crystal  symmetry  system  theory  result
Co2BeAl  Fm-3m  (100) surface, no spin  DFT (r2SCAN)  surface energy 3.01 J/m2
Mg2P3Br  C2/c  -  the study of doping limits (r2SCAN, against HSE06's band edges)  n-type doping limit below the conduction-band bottom 0.55 eV
tetragonal Mg8Hg23BeS32 (magnesium mercury beryllium sulfide)  P-42m  -  HSEsol  energy of formation -0.61 eV/atom
Sc17Ti4Ta4C21  P-1  -  DFT (r2SCAN)  volume 13.3 Å³/atom
cubic Ag3 Ge2 P6 Si3  I-43m  -  DFT (r2SCAN)  density 4.60 g/cm³; energy above competing phases -35 meV/atom; cohesive energy 3.77 eV/atom
trigonal NaNb3N4 (sodium niobium nitride)  P-3m1  -  DFT (r2SCAN)  density 6.60 g/cm³; energy above competing phases 119 meV/atom; cohesive energy 5.99 eV/atom; states at Fermi level 0.03 per eV per atom
Be3ScN3  P63/mmc  compare: mixture  LDA against the same mixture relaxed again  energy in LDA above the mixture of its competing phases 77 meV per atom
tetragonal As2 Se1 Zn4  I-42d  substitutional copper impurity at the zinc site (Cu_Zn)  the study of a defect (r2SCAN+rVV10, against HSE06's band edges, with one trapped carrier's self-interaction removed)  defect's formation energy in mid-gap, under the growth that favours it 1.05 eV